Computed values

compound	system	method	remark	I$_{IR}$ per cell (E ⊥ surface) [km/mol]
hydroxylated α-cristobalite SiO$_{2}$(101) (single silanols, 4.9 OH/nm²)	band of the bend of OH bonded to Si (2 modes per cell) at the reacting site before the step O-HfI3* + NH3 → O-HfI2(NH2)* + HI (earlier: HfI4 binds at O-H and loses I as HI), cell covering 1.6 square nanometres	DFT (PBEsol)	not checked against measurements	100